Calculated properties

Calculations on ordered Cs₀.₅Na₂.₅Lu₅O₉ in No. 12 with r2SCAN yield a ΔE_f of -3.24 eV per atom.
Calculations on CsSc4S6 in C2/m with r2SCAN yield a γ (most stable face and termination) of 0.25 J/m2.
With r2SCAN, we obtain for C40 TaGe₂ a B_0 of 164 GPa.
Calculations on KRuO4 in I41/a with r2SCAN yield a net spin moment of 0.00 μ_B/atom.
With r²SCAN+rVV10, we obtain for a (010)-oriented surface of Th₃TeO₈ in No. 8 a surface energy per unit area of 1.22 J/m2.
With r²SCAN+U+rVV10, we obtain for the copper oxide Cu₁₅O₁₆ in No. 2 a net spin moment of 0.00 μ_B/atom.
With r2SCAN, we obtain for the aluminum nitride AlN in No. 184 a net spin moment of 0.00 μ_B/atom.
Calculations on the sodium niobium oxide NaNbO₃ in No. 19 with r2SCAN yield a clamped-ion permittivity ε_∞ computed with the r2SCAN functional of 5.13.
Calculations on GaZr4P2Te4 in P2/m with r2SCAN yield an atomic volume of 25.0 Å³ per atom.
Calculations on Nb₂MoCN₂ in No. 25 with r2SCAN yield a B_0 of 341 GPa.
With DD-r²SCANH with spin-orbit coupling, we obtain for ZnB₂O₄ in No. 82 a calculated band-gap energy of 8.84 eV.
With r²SCAN+rVV10, we obtain for the cesium magnesium sulfide Cs₄MgS₃ in No. 4 a ρ of 3.93 g/cm^3, a ΔE vs. competing phases of 54 meV/atom and a cohesive energy of 3.16 eV per atom.
With r2SCAN, we obtain for Ca7Mg2Te4Se5 in R-3m a calculated band-gap energy of 0.00 eV.
With HSE06+D3, we obtain for the scandium gallium aluminum sulfide ScGaAl₂S₆ in No. 160 a net spin moment of 0.00 μ_B/atom.
Calculations on intermetallic NbMoAl₆ in No. 65 with r2SCAN yield a ΔE_f of -0.39 eV per atom.
With r²SCANh, we obtain for CaZn15S16 in Pm a calculated band-gap energy of 3.43 eV.